RPBE//rev-vdW-DF2 gives the reaction CH3CH2CH3* → CH3CH2CH2* + H* on Rh(100) (remark: not checked against measurements) a surface reaction energy ΔE, each adsorbate in its own cell of 0.25 eV.